Calculated properties

We ran LDA on an In-for-Co substitution in rhombohedral FeCoC2O6 (space group R-3) (1 of 4 replaced) and found that its lattice constant a is 4.639 Å, its unit cell dimension c is 14.50 Å, its mean dopant–neighbour distance over the 6 closest atoms is 2.132 Å and its relative change in mean atomic volume is 2.848 %. When a Mo-for-Nb substitution in monoclinic yttrium niobium selenide YNbSe4 (space group P2/m) (1 of 4 replaced) is calculated with rev-vdW-DF2, the lattice constant a is 5.977 Å, the b is 3.704 Å, the unit cell dimension c is 6.699 Å, the mean dopant–neighbour distance over the 6 closest atoms is 2.588 Å and the relative change in mean atomic volume is -1.183 %. We ran r2SCAN on CuPt-ordered InGaP2 (space group R3m) and found that its lattice constant a is 4.013 Å, its unit cell dimension c is 19.75 Å, its ρ_calc is 4.459 g/cm3, its nearest-neighbor distance averaged over all atoms is 2.409 Å and its shortest nearest-neighbor distance is 2.352 Å. When an Au-for-Hg substitution in cubic intermetallic Pt3Hg (space group Pm-3m) (1 of 8 replaced) is calculated with r2SCAN, the lattice constant a is 4.031 Å, the mean dopant–neighbour distance over the 12 closest atoms is 2.833 Å and the relative change in mean atomic volume is -0.512 %. We ran PBEsol on a Mg-for-In substitution (site 1 of 4) in triclinic indium gallium aluminum phosphide In4GaAlP6 (space group P1) (1 of 16 replaced) and found that its lattice constant a is 4.038 Å, its b is 8.078 Å, its unit cell dimension c is 9.104 Å, its mean dopant–neighbour distance over the 4 closest atoms is 2.500 Å and its relative change in mean atomic volume is -0.252 %. When rhombohedral magnesium tin antimonide MgSnSb2 (space group R3m) is calculated with r2SCAN, the lattice constant a is 4.637 Å and the unit cell dimension c is 22.43 Å. We ran r²SCAN+D3(BJ) on monoclinic W5S4Se2Te4 (space group Cm) and found that its lattice constant a is 19.07 Å, its b is 3.341 Å, its unit cell dimension c is 10.20 Å and its angle between the a and c axes of the conventional cell is 93.45 °. We ran PBE on rhombohedral lithium tantalum niobium sulfide Li2TaNbS6 (space group R3) and found that its lattice constant a is 6.314 Å, its unit cell dimension c is 16.93 Å, its ρ_calc is 4.092 g/cm3, its nearest-neighbor distance averaged over all atoms is 2.372 Å and its mean interatomic distance between lithium and its 6 nearest neighbouring atoms is 2.592 Å. When I substituting for Te in TaMoS2Te2 (space group P-6m2) (1 in 8) is calculated with PBE+D3(BJ), the lattice constant a is 3.332 Å, the unit cell dimension c is 13.13 Å, the mean dopant–neighbour distance over the 3 closest atoms is 2.782 Å and the relative change in mean atomic volume is 2.178 %. We ran r2SCAN on a Ga-for-Cd substitution in chalcopyrite cadmium germanium diarsenide (space group I-42d) (Ga doping level: 12.5%) and found that its lattice constant a is 5.971 Å, its unit cell dimension c is 11.32 Å, its mean dopant–neighbour distance over the 4 closest atoms is 2.519 Å and its relative change in mean atomic volume is -0.350 %. When Mo substituting for Ta in Ba4Ta2O9 (space group P63/m) (1 in 4) is calculated with PBEsol, the lattice constant a is 6.035 Å, the unit cell dimension c is 16.37 Å, the mean dopant–neighbour distance over the 3 closest atoms is 1.863 Å and the relative change in mean atomic volume is -0.846 %. When rhombohedral palladium dibromide (space group R-3m) is calculated with rev-vdW-DF2, the lattice constant a is 3.806 Å, the unit cell dimension c is 17.03 Å, the ρ_calc is 6.207 g/cm3, the nearest-neighbor distance averaged over all atoms is 2.646 Å and the average interlayer spacing is 5.676 Å. As measured, PdBr2 (monoclinic P2_1/c, P21/c) has a density of 5.38 g/cm³.